Simulation summary

parallel MoSe₂ bilayer whose stacking order changes from AbA BcB to AbA CaC as one layer slides over the other, at +4% biaxial strain, sites lettered from the bottom, anions in capitals
functional: rev-vdW-DF2
remark: not checked against measurements
lattice constant set equal to that of the correspondingly strained monolayer: 3.426 Å
change in the electrostatic potential rise from the vacuum below to the vacuum above: 137.0 mV
switchable out-of-plane polarization P_2D (half the absolute change in dipole per area): 0.607 pC/m
C11 (2D, monolayer): 85.6 N/m
C12 (2D, monolayer): 19.7 N/m

CaIn in I4/mmm, r2SCAN structure
functional: r2SCAN
ballistic conductance per unit area across the (001) plane: 0.501 ×10¹⁵ S/m²
ballistic conductance per unit area across the (100) plane: 0.222 ×10¹⁵ S/m²
ballistic conductance per unit area across the (110) plane: 0.240 ×10¹⁵ S/m²
ballistic conductance per unit area across the (101) plane: 0.416 ×10¹⁵ S/m²
ballistic conductance per unit area across the (111) plane: 0.380 ×10¹⁵ S/m²

3C-SiC, Si-site vacancy paired with a C-site vacancy, 3C polytype, charge -1, spin 1/2, about Cs symmetry, nucleus: Si with 4 C at 1.88 to 1.89 Å, 4.62 Å from the atom with the most spin
functional: r²SCAN on HSE06 geometries
remark: the isotropic part lacks core polarization
isotropic part of the ²⁹Si hyperfine tensor: -5.47 MHz
A_dip(²⁹Si) (A∥ = A_iso + 2A_dip): -0.95 MHz

reaction Mo(CH2CHCH2)(Cp)* → Mo(CH2CHCH2)* + (Cp)* on Mo(111)
functional: optB88-vdW//rev-vdW-DF2
remark: the same calculation in rev-vdW-DF2 missed its lab check; DFT didn't follow the whole path
energy barrier for the surface reaction from the adsorbed initial state: 0.94 eV

interstitial H near the interface of amorphous SiO2 on amorphous InGaZnO4 (model 2), 0.4 Å into the amorphous SiO2 from interface 2, bonded to 1 O at charge +1, bonded to 1 Zn at charge -1
functional: r2SCAN
remark: one site in one model; one charge is only metastable; the H stays a proton, with its electrons on the stack's own atoms; its depth differs with its charge; the same calculation in HSE06 missed its lab check
Et − Ev (+1/0), a-InGaZnO₄: 3.64 eV

polar o-phase (Pca21) HfO₂ containing uncompensated O vacancies at a site concentration of 3.12%, clamped to the polar phase's (001) plane at 0% biaxial strain, in its own lowest orientation, Hf32O62 cell
functional: LDA
remark: not checked against measurements
min(apc, bpc, cpc): 4.974 Å
bpc (apc ≤ bpc ≤ cpc): 4.976 Å
maximum pseudocubic lattice parameter: 5.182 Å

F-terminated α-Al₂O₃(0001) (15.3 F/nm²), ligand transfer F* + SiHCl(CH3)2 → Cl* + SiHF(CH3)2, which hands Cl to a top Al atom (originally bonded to 3 O and 3 F), 1.37 nm² cell
functional: r²SCAN+rVV10
remark: a surface atom is also pulled from its site; the product has a lower form
d_Cl-Al (new bond, product): 2.05 Å

(2×1) Si(001) with H termination everywhere else, band of the twist of GeH2 bonded to two Si (mixed with the wag of GeH2 bonded to two Si; one mode per cell) at the reacting site before the step Cl* + H* → HCl(g) (with one atom from each of two neighbouring top atoms that aren't dimerised (GeH-Cl and GeH-H); each site atom also has an outer H), 2.4 nm² cell
functional: PBEsol
harmonic frequency ω: 561 cm^-1

amorphous Si₄₀C₄₄H₆₀ (SiC:H, [H] = 42 at.%), reaction Si-C + H2O → Si-OH + H-C of one molecule with one Si-C bond, lowest found in a search over such bonds
functional: r²SCAN+rVV10
remark: this method missed its lab check on reaction energies; the glass is a bond-switching model
ΔEr with respect to the isolated gas molecule and the empty glass host (exothermic if < 0): -1.70 eV

gaseous ReO(NMe2)⁻, doublet, anion of: (dimethylamido)oxorhenium
functional: B2GP-PLYP-D3(BJ)//ωB97X-D3(BJ)
quartet–doublet electronic energy gap (EQ − ED): 0.35 eV

slab of GaN with SiO₂-covered polar faces, interstitial H (charge -1; 4.0 Å into the amorphous SiO2 from the interface at the N face (000-1) of GaN; nearest its centre are H at 0.0 Å, Ga at 1.5 Å and O at 2.6 Å) in a stack
functional: PBEsol on HSE06 geometries
remark: atoms' shifts narrowly missed their lab check; one small model of the interface; atoms move off their sites
defect-induced O 1s core-level binding energy shift (initial-state approximation, single atom at 3.0 Å from the defect centre, higher-valued of 2 groups there): -0.24 eV
initial-state Si 2p BE with the defect minus that without it, for one atom 3.1 Å from the defect center: -0.10 eV
defect-induced ΔEB(O 1s) (initial state, one atom 3.2 Å from the defect center, lower of 2 distinct values there): -0.45 eV
defect-induced O 1s core-level binding energy shift (initial-state approximation, single atom at 3.2 Å from the defect centre, higher-valued of 2 groups there): -0.22 eV
initial-state O 1s BE with the defect minus that without it, for one atom 3.4 Å from the defect center: -0.16 eV
defect-induced ΔEB(Si 2p) (initial state, one atom 3.5 Å from the defect center, lower of 2 distinct values there): -0.45 eV

NiAl in Pm-3m, Hf on Ni's site at the antiphase boundary on (110), with a shift of 1/2[1-11], after sliding sideways from the ideal structure
functional: RPBE on r²SCAN geometries
remark: not checked against measurements
E_seg at the site nearest the fault plane, negative for binding: -0.696 eV

Os₃Sn₇ in Im-3m, No. 229, r2SCAN structure
functional: HSE06 + Boltzmann transport with a constant relaxation time
remark: the same calculation in r2SCAN missed its lab check on Hall coefficients for a constant mean free path
ordinary Hall coefficient R0 in the weak-field limit at 295 K (negative for electron-like carriers): 8.02 ×10⁻¹⁰ m³/C

TiN(001)/m-ZrO₂(010)/TiN(001) stack with 5.5 extra O atoms per nm², O atom (bonded to 1 Ti at 2.01 Å and 3 Zr at 2.30 to 2.48 Å; 4.0 Å from the defect's centre; 2.1 Å into the monoclinic ZrO2(010) from the electrode's outer plane) at an O vacancy (2.0 Å into the monoclinic ZrO2(010) from the electrode's outer plane) in a stack
functional: r²SCAN ΔSCF
remark: atoms' shifts narrowly missed their lab check; one small model of the interface; includes a wider rearrangement of the stack; atoms move off their sites; the defect has rebonded away from its first site; the oxide's binding energies are probably too high
O 1s CEBE (zero at EF, scale calibrated to one measured line): 529.94 eV

NbI₃ in P6₃/mcm, No. 193
functional: rev-vdW-DF2
remark: has imaginary modes; open d shells are described poorly without a U
shortest I-Nb interatomic distance: 2.842 Å
nearest-neighbour Nb-Nb distance: 3.135 Å

intermediate formed when RhCl₃ undergoes gas-phase ligand exchange with Al(C₂H₅)₃ to yield Rh(C₂H₅)Cl₂ and Al(C₂H₅)₂Cl, singlet, with both the old and the new bonds
functional: ωB97X-D3(BJ)
rhodium–chlorine distance for the bond that the reaction cleaves: 2.47 Å
MBO(Rh–Cl) for the bond broken during the reaction: 0.51
aluminum–carbon distance for the bond that the reaction cleaves: 2.25 Å
MBO(Al–C) for the bond broken during the reaction: 0.29
distance between the Rh and C atoms that become bonded in the reaction: 2.06 Å
Mayer bond index of the Rh-C bond that the reaction creates: 0.91

(41-51) twin interface in WC with the WC-type structure
functional: RPBE
remark: not checked against measurements
W_sep: 3.66 J/m^2

gaseous TeOF3, name: trifluorooxotellurium
functional: ωB97M-V//ωB97X-D3(BJ)
F 2p contribution to the hole orbital after ionisation without geometry relaxation: 38 %
O 2p contribution to the hole orbital after ionisation without geometry relaxation: 27 %
Te 5s contribution to the hole orbital after ionisation without geometry relaxation: 17 %
Te 5p contribution to the hole orbital after ionisation without geometry relaxation: 16 %
rms radius of the orbital vacated by ionization without geometry relaxation: 1.8 Å

iodine loss from Al(CH₃CH(CH₂)CH₃)2I* to give Al(CH₃CH(CH₂)CH₃)2* and I* on aluminum-terminated θ-CuAl₂(001)
functional: harmonic transition-state theory on r²SCAN+rVV10//rev-vdW-DF2
remark: the same calculation in rev-vdW-DF2 missed its lab check on barriers
log₁₀ of the forward rate constant kf (s⁻¹) at 200 °C: 9.9
log₁₀ of the forward rate constant kf (s⁻¹) at 300 °C: 10.4
log₁₀ of the forward rate constant kf (s⁻¹) at 400 °C: 10.8
300 °C reverse rate constant per site at unit coverages, log10(k/s⁻¹): 11.1
reactive sticking coefficient at 300 °C (log10): 0.0

the gas-phase reaction Cr(CO)5(N2) → Cr(CO)4(N2) + CO
functional: ωB97M(2)//PBE0-D3(BJ)
remark: this method missed its lab check
enthalpy of bond dissociation at 298 K: 176.8 kJ/mol

CH₃CH(CH₃)CH(CH₃)CH₃(a) → CH₃CH(CH₃)C(CH₃)CH₃(a) + H(a) on the Ru(10-11) facet
functional: RPBE//rev-vdW-DF2
remark: the reactant is unbound in this method, so this means little
energy barrier for the surface reaction from the adsorbed initial state: 1.11 eV

In-site W with added H close to the a-Al₂O₃/a-In₃GaZn₂O₈ interface, 2.5 Å into the amorphous In3GaZn2O8 from interface 1
functional: r2SCAN
remark: one site in one model; shallow levels aren't counted; includes a wider rearrangement of the stack; its depth differs with its charge
most stable charge state over the full EF range of the a-In₃GaZn₂O₈ bandgap: 4 e

tetragonal (P42/nmc) ZrO2 with La on 12.5% of the cation sites and compensating vacancies on 3.12% of the O sites, with the dopants filling adjacent cation planes in turn, normal to the polar phase's c axis, stress-free, Zr28La4O62 cell
functional: PBEsol
remark: not checked against measurements; the tetragonal cell is distorted, and is tetragonal only on average
min(apc, bpc, cpc): 5.139 Å
bpc (apc ≤ bpc ≤ cpc): 5.179 Å
maximum pseudocubic lattice parameter: 5.191 Å

ligand exchange reaction [Co(H₂O)₆]³⁺ + C₃H₃N₂⁻ → [Co(C₃H₄N₂)(OH)(H₂O)₄]²⁺ + H₂O in water, ligand, in any protonation state: pyrazole
functional: r²SCAN-D4/SMD//B3LYP-D4 with no outer waters
remark: the same calculation in ωB97M-V/SMD missed its lab check; the method's mean absolute error on like measurements is 8.8 log units
log₁₀ K_bind (25 °C): 34.3

a-InGaZnO₄ (low density, 5.53 g/cc), O atom (of a hydroxyl; neighbours Ga at 1.87 Å (which has 4 O), In at 2.22 Å (6 O); H at 0.980 Å; 0.98 Å from the defect) at interstitial H (charge +1; as a hydroxyl; nearest metals Ga at 2.4 Å, In at 2.7 Å, Ga at 2.8 Å, Zn at 2.9 Å and Ga at 2.9 Å)
functional: r²SCAN with half a core hole
remark: such values missed their lab check; a learned potential made the glass
defect-induced shift of the same atom's O K-edge onset: 1.98 eV
centre-of-gravity shift of the O K-edge absorption spectrum with respect to the same atom in the defect-free cell: 1.10 eV

zinc-blende GaP, P-site vacancy, charge -2, spin 1/2, about C2 symmetry, nucleus: P with 4 Ga at 2.36 to 2.58 Å, 4.01 Å from the atom with the most spin, mean of 2 alike
functional: PBEsol on HSE06 geometries
remark: this charge is never the stable one; rough, as it's sensitive to the k-mesh; the isotropic part lacks core polarization; in a test radical the isotropic part was over 25% off the all-electron value
isotropic ³¹P hyperfine coupling constant: 65.5 MHz
axial hyperfine parameter b of phosphorus-31 (with A∥ = a + 2b): 3.75 MHz

nitrogen-containing SiO₂ on the ±(0001) surfaces of 4H-SiC, C dangling bond (backed by three Si, a C adatom over a second-layer C) (charge 0; spin moment 1 μB; 0.4 Å into the amorphous SiO2 from the interface at the Si face (0001) of 4H-SiC; nearest its centre are C at 0.0 Å, Si at 2.0 Å and Si at 2.0 Å) in a stack
functional: PBEsol on HSE06 geometries
remark: atoms' shifts narrowly missed their lab check; one small model of the interface
initial-state Si 2p BE with the defect minus that without it, for one atom 3.6 Å from the defect center: -0.03 eV
initial-state N 1s BE with the defect minus that without it, for one atom 3.7 Å from the defect center: -0.04 eV
initial-state O 1s BE with the defect minus that without it, for one atom 3.7 Å from the defect center: -0.01 eV
mean initial-state Si 2p core-electron binding energy shift (ΔCEBE) induced by the defect on 2 atoms lying 3.7 Å from its centre: 0.01 eV

one Y atom on free-standing graphene with a four-atom hole (one C and its three neighbours) whose 6 rim atoms each carry one H, where it lands, in a periodic sheet of 74 atoms
functional: r²SCAN+rVV10
work function of the face carrying the atom: 3.94 eV

the reaction SiClI* → SiCl* + I* on Si-terminated MnP-type RhSi(011) (axes b < a < c)
functional: optB88-vdW//rev-vdW-DF2
remark: the same calculation in rev-vdW-DF2 missed its lab check
energy barrier for the surface reaction from the adsorbed initial state: 0.36 eV

amorphous indium gallium zinc oxide with an atomic ratio of In:Ga:Zn = 4:1:1, In atom (neighbours O at 2.05, 2.07, 2.17, 2.23 and 2.29 Å; nearest metal Zn at 3.08 Å; 2.73 Å from the defect) at interstitial H (charge +1; as a hydroxyl; nearest metals Zn at 2.4 Å, In at 2.5 Å, In at 2.6 Å, In at 2.7 Å and In at 2.7 Å)
functional: r2SCAN
remark: not checked against measurements; a learned potential made the glass; without the cell's charged background, about 0.2 eV higher per unit of positive charge; with the core hole its sign may differ
In 1s XPS binding energy shift (initial-state approximation) referenced to the mean of all In sites in the defect-free film: 0.05 eV
In 1s binding energy shift in the initial-state approximation, relative to the same atom without the defect: 0.17 eV

the gas-phase ion-pair formation e⁻ + BaI → Ba⁺ + I⁻ + e⁻
functional: r²SCAN-D4//ωB97X-D3(BJ)
remark: not checked against measurements; the neutral has a lower form
thermochemical threshold at 0 K: 5.55 eV

amorphous Si₃N₄ bearing 4.3 NH₂ groups and 4.3 NH groups per square nanometer, C atom (bonded to 2 H and 2 C; one of 2 alike) of intact adsorbed BuNH2, coverage 0.86 per nm²
functional: PBEsol ΔSCF on r²SCAN+rVV10 geometries
remark: not checked against measurements; one small patch, and a learned potential made the glass; the surface is metastable, as it has a lower form; a bond of the surface opens
core-level C 1s binding-energy shift (relative to C bonded to 2 H and 2 C in gaseous BuNH2, 1.52 and 1.52 Å from its heavy neighbours): -0.59 eV